SrCaN (space group R3m) by r2SCAN+rVV10 → E$_f$ -0.81 eV/atom
Ho$_3$FeB$_7$(100) (space group No. 63), Ho$_3$FeB$_7$-terminated, with Ho$_3$FeB$_7$ beneath by r²SCAN → E$_{surf}$ 2.37 J m-2
CrB4 (space group Pnnm), (101) surface, ending in B over B and Cr by r²SCAN → E$_{surf}$ 2.45 J m-2
KNa$_2$YSi$_6$O$_{15}$ (space group No. 74), Na-on-K antisite (NaK) by r2SCAN with HSE06 band edges → ZPL of the conduction-band-to-defect transition (initial charge state +1) 5.43 eV, relaxation energy for electron capture in charge state +1 1.57 eV, average phonon energy for electron capture in charge state +1 78 meV, lower bound on the Huang–Rhys factor S for electron capture in charge state +1 20.2, classical barrier for electron capture by multiphonon emission at a center of charge +1 2.39 eV, emission peak energy for radiative electron capture in charge state +1 3.87 eV
CaNpBr$_6$ (space group No. 12) by r2SCAN+rVV10 → energy above hull (E$_{hull}$) 1 meV atom⁻¹, cohesive energy E$_c$ 3.86 eV/atom, density 4.62 g/cm³, formation energy with SOC -1.855 eV/atom
Ca$_2$SnGe$_2$(201) (space group No. 127), Ge-terminated, with Ca beneath by r²SCAN → mean of the two principal surface stresses (tension positive) 0.7 N/m
YbC2 (space group I4/mmm), (101) surface, ending in half a plane of Yb over C by r²SCAN → work function 1.58 eV
La$_4$FeSb$_2$S$_{10}$ (space group No. 57), neutral Sb vacancy (VSb), 4d site (0.04, 0.96, 0.25), under Sb-rich conditions by r²SCAN → formation energy of the unrelaxed defect 2.28 eV, ΔM$_{tot}$ 0.8 Bohr magnetons
Hf$_{0.75}$Ti$_{2.25}$Ni$_{20}$B$_6$ (space group No. 225), random solid solution by r²SCAN → V/N 9.9 A^3/atom
double perovskite tricalcium tungstate, neutral Ca vacancy (VCa), 2a site (0, 0, 0), Ca-rich conditions by r²SCAN → ΔE$_f$ 9.27 eV
La$_5$Si$_3$(001) (space group No. 140), Si-terminated, with 2 La beneath by r²SCAN → work function 3.88 eV
RhZn13 (space group C2/m), (001) surface, ending in Zn over 2 Zn by r²SCAN → work function 4.18 eV